DFT results

reaction cyclo[C(CH)CHCHCHCH]* → cyclo[CCHCHCHCH]* + CH* on Si-terminated HfSi(210) (axes b < c < a) by r2SCAN+rVV10//rev-vdW-DF2 (remark: not checked against measurements) -> reaction energy relative to isolated adsorbed species, without coadsorbate interactions -0.37 eV
Si(111) surface with each topmost Si atom bonded to one H atom, etch step (*Si)2SiI2 → the surface without it + SiI2(g) (SiI2 leaving; once the site has reacted with 1 HI), supercell cross-section 1.15 nm² by rev-vdW-DF2//r2SCAN+rVV10 (remark: not checked against measurements; the product is barely a minimum) -> reaction energy to the adsorbed products, before desorption 2.02 eV